1. double perovskite Ba2ScSbO6, (001) plane strained biaxially by +1.5%: optB88-vdW average volume per atom 14.7 Å³/atom
2. orthorhombic Ga3In2As4Sb (#44): HSE12s average volume per atom 26.2 Å³/atom